First-principles data

Crystal  Symmetry  Case  Theory  Quadrupolar coupling constant CQ of ¹¹⁵In [MHz]  N↑ − N↓ in the atom's Voronoi cell [electrons]
bixbyite In2O3  Ia-3  Ge on In's site next to N on O's site, charge +3, spin 1/2, on the In site with 6 O at a mean 2.19 Å, about C1 symmetry, nucleus: In with 5 O at 2.09 to 2.17 Å, 3.03 Å from the atom with the most spin  DD-PBE0 on HSE06 geometries  326  0.004